Computed values

[rigid-ion Morse (force field)] ordered Mg0.5Zn0.5O in P3m1, trigonal, +3% (0001) biaxial strain, out-of-plane dimension fixed: energy difference ΔE with respect to the unstrained lattice = 19.35 meV per atom, average in-plane normal stress (+ tensile, − compressive) = 8.117 GPa
[DFT-PBEsol] Sn2GeSiO8 in P2/m, monoclinic, -2% equibiaxial strain in (001): energy difference ΔE with respect to the unstrained lattice = 8.563 meV per atom, average in-plane normal stress (+ tensile, − compressive) = -6.369 GPa
[DFT (r2SCAN)] GeSiO4 in C2, +1.5% uniaxial strain along [001]: energy difference ΔE with respect to the unstrained lattice = 0.159 meV per atom, applied uniaxial stress (σ > 0 for tension) = 0.307 GPa
[MEAM (force field)] intermetallic CoFe in Cmm2, orthorhombic, +1.5% equibiaxial strain in (010): energy difference ΔE with respect to the unstrained lattice = 6.180 meV per atom, average in-plane normal stress (+ tensile, − compressive) = 5.609 GPa
[DFT-PBE] SnPSe3 in P21/c, -3% uniaxial strain along [100]: energy difference ΔE with respect to the unstrained lattice = 3.168 meV per atom, applied uniaxial stress (σ > 0 for tension) = -1.222 GPa
[DFT-PBE] ordered Al0.25Ga0.75Sb in P-43m, cubic, uniaxial strain ε = +1.2% along [111]: energy difference ΔE with respect to the unstrained lattice = 1.008 meV per atom, applied uniaxial stress (σ > 0 for tension) = 0.954 GPa
[DFT-PBEsol] ordered Mg0.25Zn0.75S in Pm, monoclinic, uniaxial strain ε = -1.2% along [010]: energy difference ΔE with respect to the unstrained lattice = 0.820 meV per atom, applied uniaxial stress (σ > 0 for tension) = -1.005 GPa
[MACE-MPA-0 (machine-learned potential)] cobalt nickel silicide CoNi4Si10 in I4/m, tetragonal, +2% (001) biaxial strain, out-of-plane dimension fixed: energy difference ΔE with respect to the unstrained lattice = 11.33 meV per atom, average in-plane normal stress (+ tensile, − compressive) = 6.385 GPa
[PET-OMat-S (machine-learned potential)] scandium bismuth iron oxide ScBiFe2O6 in R3, rhombohedral, +4.5% equibiaxial strain in (0001): energy difference ΔE with respect to the unstrained lattice = 45.80 meV per atom, average in-plane normal stress (+ tensile, − compressive) = 12.82 GPa
[DFT-PBEsol] platinum nickel sulfide PtNiS2 in Pmmm, orthorhombic, +3% (001) biaxial strain, out-of-plane dimension fixed: energy difference ΔE with respect to the unstrained lattice = 21.97 meV per atom, average in-plane normal stress (+ tensile, − compressive) = 6.727 GPa
[PET-OMAD-S (machine-learned potential)] Al3PAs2 in P3m1, trigonal, +2.4% equibiaxial strain in (0001): energy difference ΔE with respect to the unstrained lattice = 11.97 meV per atom, average in-plane normal stress (+ tensile, − compressive) = 3.527 GPa
[DFT (r2SCAN)] sodium lanthanum titanium oxide NaLaTi2O6 in P4/mmm, tetragonal, +2% (110) biaxial strain, out-of-plane dimension fixed: energy difference ΔE with respect to the unstrained lattice = 12.35 meV per atom, average in-plane normal stress (+ tensile, − compressive) = 8.499 GPa
[DFT-PBE] WMoO6 in P4mm, -0.5% biaxial strain in the (001) plane: energy difference ΔE with respect to the unstrained lattice = 0.900 meV per atom, average in-plane normal stress (+ tensile, − compressive) = -1.869 GPa
[DFT-PBEsol] hafnium niobium titanium oxide HfNbTi2O8 in Cm, monoclinic, -0.8% equibiaxial strain in (100): energy difference ΔE with respect to the unstrained lattice = 1.472 meV per atom, average in-plane normal stress (+ tensile, − compressive) = -2.107 GPa
[DFT-PBEsol] AgCd2AlS4 in Pmn21, +1% biaxial strain in the (001) plane: energy difference ΔE with respect to the unstrained lattice = 1.259 meV per atom, average in-plane normal stress (+ tensile, − compressive) = 0.995 GPa
[DFT-PBE] Ruddlesden-Popper Ba2ZrO4 in I4/mmm, tetragonal, uniaxial strain ε = -1.5% along [110]: energy difference ΔE with respect to the unstrained lattice = 1.932 meV per atom, applied uniaxial stress (σ > 0 for tension) = -2.320 GPa
[DFT-PBE] intermetallic MoSn2 in P6_222, hexagonal, +1.6% (0001) biaxial strain, out-of-plane dimension fixed: energy difference ΔE with respect to the unstrained lattice = 8.262 meV per atom, average in-plane normal stress (+ tensile, − compressive) = 3.988 GPa
[EAM (force field)] CoAu2Cu in C2/m, +6.75% shear strain between [100] and [010]: energy difference ΔE with respect to the unstrained lattice = 6.464 meV per atom, shear component of the stress tensor = 2.129 GPa
[hybrid DFT (HSE06)] SnGeTi2O8 in Pmmm, orthorhombic, [001] axis strained by +1.6%, remaining dimensions unchanged (remark: doubtful: it includes the strain energy of another functional's geometry): energy difference ΔE with respect to the unstrained lattice = 5.620 meV per atom
[DFT-PBE] barium titanium tin oxide Ba2TiSnO6 in P4/mmm, tetragonal, -0.5% equibiaxial strain in (001): energy difference ΔE with respect to the unstrained lattice = 0.733 meV per atom, average in-plane normal stress (+ tensile, − compressive) = -1.470 GPa
[DFT-PBEsol] ordered Si1.5Ge0.5C in Imm2, orthorhombic, uniaxial strain ε = +1.6% along [100] (remark: doubtful): energy difference ΔE with respect to the unstrained lattice = 1.836 meV per atom
[PET-OMat-S (machine-learned potential)] InBP2 in R3m, rhombohedral, +3% equibiaxial strain in (10-10): energy difference ΔE with respect to the unstrained lattice = 16.97 meV per atom, average in-plane normal stress (+ tensile, − compressive) = 4.812 GPa
[DFT-PBEsol] silver copper gallium selenide AgCuGa2Se4 in I-4, tetragonal, +2% equibiaxial strain in (001): energy difference ΔE with respect to the unstrained lattice = 3.774 meV per atom, average in-plane normal stress (+ tensile, − compressive) = 1.295 GPa
[DFT-PBEsol] A15 Mo3Si, -3% (110) biaxial strain, out-of-plane dimension fixed: energy difference ΔE with respect to the unstrained lattice = 55.99 meV per atom, average in-plane normal stress (+ tensile, − compressive) = -22.03 GPa
[DFT-PBEsol] Na6SnWO8 in P2, +1.2% biaxial strain in the (001) plane: energy difference ΔE with respect to the unstrained lattice = 1.946 meV per atom, average in-plane normal stress (+ tensile, − compressive) = 2.064 GPa
[DFT-PBE] In5P3As2 in Cm, -1.5% uniaxial strain along [001]: energy difference ΔE with respect to the unstrained lattice = 1.756 meV per atom, applied uniaxial stress (σ > 0 for tension) = -1.365 GPa
[DFT (r2SCAN)] tin germanide Sn5Ge7 in C2, monoclinic, +3% (010) biaxial strain, out-of-plane dimension fixed: energy difference ΔE with respect to the unstrained lattice = 13.56 meV per atom, average in-plane normal stress (+ tensile, − compressive) = 2.883 GPa
[EAM (force field)] CoNi3Cu8 in Pm-3m, -1.2% biaxial strain in the (110) plane: energy difference ΔE with respect to the unstrained lattice = -2.563 meV per atom, average in-plane normal stress (+ tensile, − compressive) = 1.658 GPa
[WC] cesium mercury fluoride Cs2HgF4 in I4/mmm, tetragonal, +3% equibiaxial strain in (001): energy difference ΔE with respect to the unstrained lattice = 4.796 meV per atom, average in-plane normal stress (+ tensile, − compressive) = 1.138 GPa
[PET-OMAD-S (machine-learned potential)] gallium aluminum arsenide Ga2AlAs3 in Imm2, orthorhombic, uniaxial strain ε = +1% along [010]: energy difference ΔE with respect to the unstrained lattice = 0.650 meV per atom, applied uniaxial stress (σ > 0 for tension) = 0.931 GPa
[MACE-MPA-0 (machine-learned potential)] NbRuCuAl in Pmmm, +2.4% biaxial strain in the (001) plane (remark: doubtful: it relaxed to a cell whose proportions differ from the given one's by over 8%): energy difference ΔE with respect to the unstrained lattice = 18.95 meV per atom, average in-plane normal stress (+ tensile, − compressive) = 8.057 GPa
[PET-OMat-S (machine-learned potential)] strontium vanadium manganese oxide Sr3VMnO8 in R3m, rhombohedral, +1% equibiaxial strain in (0001): energy difference ΔE with respect to the unstrained lattice = 1.043 meV per atom, average in-plane normal stress (+ tensile, − compressive) = 1.144 GPa